Calculated properties

Crystal	Symmetry	Case	Theory	Computed bandgap [eV]
niobium tungsten oxide (NbWO4)	#65	at 6 GPa	DFT (PBEsol)	0.00
SnGeSi	Pmm2	-	DFT (PBEsol)	0.00